At the r2SCAN level, La₂Sb(001) [Pnma, no. 62] (d_slab = 21.0 Å) shows a surface energy σ of 0.8 J m⁻².
At the revTPSS level, AgF₂H(11-20) [R-3m, no. 166] (d_slab = 9.2 Å) (remark: doubtful: it includes the strain energy of another functional's geometry) shows a surface energy σ of 0.1 J m⁻².
According to HSE06, Mg₄Au₃Ga(110) [P4/mmm, no. 123] (d_slab = 9.3 Å) (remark: doubtful: it includes the strain energy of another functional's geometry) has a surface energy σ of 0.8 J m⁻².
At the HISS level, BaAl₂Te₄(101) [P4/nbm, no. 125] (d_slab = 7.8 Å) (remark: doubtful: it includes the strain energy of another functional's geometry) shows a surface energy σ of 0.5 J m⁻².
At the PET-OMat-S (machine-learned potential) level, V₂MoMn(110) [Fm-3m, no. 225] (d_slab = 8.3 Å) shows a surface energy σ of 2.8 J m⁻².
According to PET-OMat-S (machine-learned potential), the (101) surface of Hf4CuGa [P4/mcc] (6.1 Å film) has a surface energy σ of 1.7 J m⁻².
According to r2SCAN, Mn₃Ge₂(10-11) [R-3m, no. 166] (d_slab = 8.4 Å) (remark: doubtful) has a surface energy σ of 1.2 J m⁻².
According to r2SCAN, Ba₂CaCu₂ZnO₆(101) [P4/mmm, no. 123] (d_slab = 11.0 Å) has a surface energy σ of 0.8 J m⁻².
According to vdW-DF2, MnCo₂(001) [Cmcm, no. 63] (d_slab = 7.8 Å) (remark: doubtful: it includes the strain energy of another functional's geometry) has a surface energy σ of 2.0 J m⁻².
According to r2SCAN, Sr₂TcO₄(001) [I4/mmm, no. 139] (d_slab = 19.2 Å) has a surface energy σ of 0.8 J m⁻².
According to PBEsol+SOC, the (100) surface of BaFeRhAs2 [I-4m2] (4.0 Å film) (remark: doubtful: it includes the strain energy of another functional's geometry) has a surface energy σ of 1.1 J m⁻².
At the r2SCAN+rVV10 level, the (110) surface of HfTiMnRh [P4mm] (4.4 Å film) (remark: doubtful) shows a surface energy σ of 2.2 J m⁻².